Calculated properties

At the HSE06 level, As3BaMg2SbSr3 (space group Cm) shows a harmonic average of the effective mass of holes over crystal directions of 0.416 m_e, a modulus of rigidity (Hill average) of 23.89 GPa, a Hill-averaged Young's modulus of 59.48 GPa, a highest zone-center phonon frequency of the computed cell of 266.9 cm^-1, an excess enthalpy over a mechanical mixture of Cm BaSr3Mg2Sb4 and Cm BaSr3Mg2As4 of 6.908 meV per atom and a VRH Poisson's ratio of 0.245. At the HISS level, Al4AsSe3 (space group I4/mmm) (using the Al4AsS3 cell parameters) shows a mean density of states in a window of roughly ±0.2 eV centred on EF of 0.259 states/eV per atom. At the rMS-RPBEl level, the magnesium cadmium zinc sulfide MgCdZn2S4 (space group I-42m) (uniaxially strained by +1.5% along [110], zero transverse strain) shows a computed electronic band gap of 2.36 eV. At the PET-OMAD-S (machine-learned potential) level, BaTiN2 (space group P4/nmm) shows a B0 of 107 GPa. According to r2SCAN, HfGa5 (space group Cmmm) (on the lattice of HfAl5) (remark: without LO-TO splitting) has a highest phonon wavenumber at q = 0 (without LO–TO splitting) of 206 cm^-1. According to r2SCAN, the mercury tin arsenide HgSnAs2 (space group I-42d) has an elastic stiffness c44 of 35.18 GPa, a VRH Poisson's ratio of 0.299, a polycrystalline longitudinal elastic wave velocity vl of 3.613 km/s, a transverse wave speed cT in a polycrystalline solid of 1.934 km/s and a θD from the mean sound velocity of 210.5 K. At the PBEsol level, CdCu2GeS2Te2 (space group Fmm2) shows a modulus of rigidity (Hill average) of 23.13 GPa, a Hill-averaged Young's modulus of 61.84 GPa, a VRH Poisson's ratio of 0.337, a polycrystalline longitudinal elastic wave velocity vl of 4.095 km/s, a transverse wave speed cT in a polycrystalline solid of 2.030 km/s and a θD from the mean sound velocity of 237.3 K. At the HSE06 level, the yttrium gallium arsenide Y4GaAs5 (space group Imm2) shows a computed smallest direct gap of 2.055 eV. At the PBEsol level, the molybdenum iridium silicide MoIrSi (space group Imma) shows a mean atomic volume of 13.9 Å³/atom. According to PBEsol, SeTe3Zn4 (space group P3m1) (remark: without LO-TO splitting) has a highest phonon wavenumber at q = 0 (without LO–TO splitting) of 220 cm^-1. According to LDA, MgCu2Ga intermetallic (space group P4/mmm) has a formation energy from the elements of -0.11 eV per atom. According to r2SCAN, Ba2Ag intermetallic (space group P-3m1) has a resistivity ρ at 300 K of 53.0 μΩ·cm. At the HSE06 level, As2BaHfO8 (space group C2/m) shows an average of the 6 shortest interatomic distances from the Hf site of 2.069 Å. According to PBEsol, RbRhTe2 (space group R-3m) (remark: doubtful) has an ε∞ (isotropic average) of 17.04, a lattice thermal conductivity (κxx + κyy + κzz)/3 at 300 K of 2.519 W/mK, a lattice contribution to the thermal conductivity normal to the c axis at 300 K of 3.163 W/mK, a lattice thermal conductivity parallel to c (300 K) of 1.229 W/mK, a Tr(κL)/3 at 300 K with zero isotopic mass variance of 2.534 W/mK and a n∞ (orientational average) of 4.127. According to GFN1-xTB (tight binding), Ge8PbSi3 (space group P3m1) (remark: without LO-TO splitting) has a highest phonon wavenumber at q = 0 (without LO–TO splitting) of 365 cm^-1. According to PBEsol, Ba2HfS2Se2 (space group I4/mmm) (under biaxial strain of +2.4% in the (001) plane) has an E_strain of 13.37 meV per atom and a mean biaxial stress (tension positive) of 3.073 GPa. According to HSE06, the yttrium scandium aluminum nitride YSc4AlN6 (space group Pmmm) has a computed smallest direct gap of 1.184 eV. At the PBEsol level, Al4AsInN4 (space group R3m) (remark: without LO-TO splitting) shows a highest phonon wavenumber at q = 0 (without LO–TO splitting) of 747 cm^-1. At the rVV10 level, Cl3IPt (space group C2/m) shows a mean atomic volume of 25.5 Å³/atom. At the OFR2 level, the titanium aluminum nitride Ti3AlN (space group Pm-3m) shows a mean atomic volume of 13.8 Å³/atom. According to PET-OMat-S+D3(BJ) (machine-learned potential), the potassium calcium bromide KCaBr3 (space group Cmcm) has a formation energy from the elements of -2.24 eV per atom. According to r2SCAN+rVV10, TiRuNiAl intermetallic (space group F-43m) (using the TiFeNiAl cell parameters) has a mean density of states in a window of roughly ±0.2 eV centred on EF of 0.618 states/eV per atom, a ⟨vF⟩ of 3.559 10⁵ m/s, a spin polarization near EF of 1.64 % and a highest spin magnetic moment among all atomic sites of 0.268 μ_B. According to PET-OMAD-S+D3(BJ) (machine-learned potential), Al2As6Ga5N (space group R3m) has an elastic stiffness c44 of 31.71 GPa, a VRH Poisson's ratio of 0.311, an empirical Vickers hardness estimate of 5.032 GPa, a polycrystalline longitudinal elastic wave velocity vl of 4.919 km/s, a transverse wave speed cT in a polycrystalline solid of 2.576 km/s and a θD from the mean sound velocity of 313.7 K. At the r2SCAN level, ZrVGa (space group P4/nmm) shows a lowest optical-branch frequency at the BZ center (negative for an imaginary mode) of 112.8 cm^-1.